First-principles data

When NbMoRuPt (space group Ama2) is calculated with r2SCAN, the mean atomic volume is 15.6 Å^3/atom.
We ran PBEsol on tetragonal TiPt₆Pd (space group P4/mmm) (at 10 gigapascals) and found that its mean atomic volume is 14.3 Å^3/atom.